Computed values

* Si, O–S complex (O_i–S_Si), Cs-symmetric defect, net charge +2: r2SCAN mean O–Si distance over 2 neighbors of the defect O atom in a 64-site cell with one k-point 1.617 Å, total spin magnetic moment 0 μB